DFT results

With RPBE ΔSCF on r2SCAN+rVV10 geometries, we obtain for an O atom (bonded to O, and to Ir of the surface) of intact adsorbed O3 on Ir(111), with a quarter layer of O in fcc hollows (2×2) (coverage 0.98 per nm²) (remark: at best metastable, as a reacted form is lower) an O 1s BE (vs. EF, one-point calibration to experiment) of 530.75 eV.
Calculations on Mo(CH₂CHCH₂)₄(a) → Mo(CH₂CHCH₂)₃(CH₂CHCH)(a) + H(a) on the Mo(110) facet with RPBE//rev-vdW-DF2 (remark: the barrier may be too low, as DFT didn't follow the whole path) yield an activation energy (Ea) relative to the adsorbed reactant state of 0.92 eV and an ETS − E(gas-phase reactant) of 0.66 eV.